Computed values

compound & symmetry & theory & density of states within about 0.2 eV of the Fermi level [states/eV per atom] & mean Fermi velocity [10⁵ m/s] \\
\hline
WMoRhPt & Pmmm & MS2 & 0.642 & 4.545 \\